DFT results

Crystal; Symmetry; Theory; Result
HfPd8Zn2; C2/m; r2SCAN meta-GGA; "permittivity at 633 nm (ε1) -4.0; permittivity at 633 nm (ε2) 23"
Sr3CaCu2O6; Cm; r²SCAN+U; "largest spin moment within a sphere 0.54 μB; best other order less best altermagnet -94 meV per magnetic atom"
Mn3C2; Pnma; r2SCAN meta-GGA; "elastic constant (C11) 311 GPa; elastic constant (C12) 121 GPa; elastic constant (C13) 106 GPa; elastic constant (C22) 387 GPa; elastic constant (C23) 68.6 GPa; elastic constant (C33) 319 GPa"
Ag2CoTi2S6; C2/m; r2SCAN meta-GGA; "electron density of states mass 2.8 m_e; effective density of conduction states at 300 K 1.2e+20 per cm³; distance to the next conduction band of its spin 0.00 eV; hole mass 4.1 m_e; hole density of states mass 3.9 m_e; effective density of valence states at 300 K 1.9e+20 per cm³"
MgSb3; Cmcm; r²SCAN+rVV10; "width of hyperbolic range 0.00 eV; mean interband ε2 from 800 to 2500 nm 29"
Pd2US4; I41/a; r²SCAN shifted to the HSE06 gap; "refractive index at long wavelengths 3.29; electronic permittivity 10.8; refractive index at 589 nm 3.79; birefringence at long wavelengths 0.357; birefringence at 589 nm 0.452; onset of direct absorption at 1 per μm 1.57 eV"
Tl3InBr4; I4/mmm; HSE06 hybrid DFT; "theoretical least direct gap 1.98 eV; theoretical band gap with spin-orbit coupling 1.76 eV; theoretical least direct gap with spin-orbit coupling 1.76 eV"
Pd5AuAs; P4/mmm; r2SCAN meta-GGA; "electrons per atom (filled shells, As 4p) 3.3; band centre from the Fermi level (filled shells, As 4p) -5.32 eV"
LiTiCoH6; F-43m; r2SCAN meta-GGA; net moment 0.22 μB per atom
Ba2CrTaS6; R-3m; r²SCAN shifted to the HSE06 gap; "theoretical onset above band gap 0.42 eV; onset of direct absorption at 10 per μm 2.12 eV; direct absorption at 589 nm 9.0 per μm; efficiency of an ideal solar cell 0.5 μm thick by direct absorption 20.4 %"
Cu2InAlSe3S; P1; r2SCAN meta-GGA; "electron density of states mass 0.13 m_e; effective density of conduction states at 300 K 1.2e+18 per cm³; distance to the next conduction band 1.40 eV; hole mass 1.0 m_e; hole density of states mass 1.7 m_e; effective density of valence states at 300 K 5.4e+19 per cm³"
Ag6SiF12; R-3; HSE06 hybrid DFT; theoretical gap of one spin 3.81 eV
Ba3Cu2Al9; Immm; r2SCAN meta-GGA; "wavelength (dip in reflectance) 690 nm; reflectance (dip in reflectance) 56 %"
BaMn2(PO4)2; I41/acd; r²SCAN+U; "nearest neighbours (P–O) 1.54 Å; nearest neighbours (Mn–O) 2.12 Å; nearest neighbours (Ba–O) 2.74 Å"
AgCo(SeO4)2; C2/m; r²SCAN+U; "nearest neighbours (Se–O) 1.63 Å; nearest neighbours (Co–O) 2.00 Å; nearest neighbours (Ag–O) 2.12 Å"
RuSe2; Pnnm; r2SCAN meta-GGA; "hole mass (along a) 0.41 m_e; hole mass (along b) 1.1 m_e; hole mass (along c) 2.1 m_e"